Calculated properties

r2SCAN on r2SCAN+rVV10 geometries predicts that a free-standing (010) film of 6 cation layers cut from antipolar orthorhombic (Pbca) HfO2 (indexed on a 10.0 × 5.2 × 5.0 Å cell, with 2 H2O taken up on each face per 50 Å² cell) (remark: not checked against measurements; sensitive to the arrangement of H) has an absolute vacuum-level difference between the two surfaces of 0.01 eV.
r2SCAN+rVV10 predicts that the reaction O-H* + HBpin → O-B(pin)* + H2 (HBpin = pinacolborane) on a-Al2O3 with a surface OH coverage of 7.2 per nm² (slab cell with a surface area of 1.11 nm²) (remark: one patch of a glass that a learned potential made; other bonds change too; the slab has a lower form) has a H-H separation at the saddle point (bond formed in the reaction) of 1.00 Å, a dTS(B–O) of the bond formed in the reaction of 1.45 Å, an O–H separation at the saddle point for the bond that breaks of 1.22 Å, a B–H separation at the saddle point for the bond that breaks of 1.42 Å, a lower bound on the imaginary frequency of the transition state of 574 1/cm and a ZPE correction to the transition-state energy, relative to the separated reactants of -0.06 eV.
HSE06 on r2SCAN geometries gives a Ga atom (bonded to 4 O at 1.82 to 1.90 Å) in amorphous In-Ga oxide (In:Ga = 2:1) (defect-free, quenched sample 1) (remark: such values missed their lab check; a learned potential made the glass) a ⁷¹Ga quadrupolar coupling constant C_Q of 16.6 MHz.
r2SCAN ΔSCF on r2SCAN+rVV10 geometries predicts that a surface Cu atom (bonded to 9 Cu, and to N and 2 Si of the adsorbate; level with the adsorbate-free surface's top heavy atom) beside intact adsorbed trisilylamine on adsorbate-free Cu(111) (surface coverage 1.14 nm⁻²) (remark: its lab check passed, but had no case like this) has a Cu 2p3/2 BE (vs. EF, one-point calibration to experiment) of 932.82 eV, a Cu 2p3/2 binding energy shift relative to the substrate peak of 0.02 eV, an initial-state component of the Cu 2p3/2 binding energy shift with respect to the substrate line of -0.10 eV and a screening component of the substrate-referenced copper 2p3/2 binding-energy shift of 0.12 eV.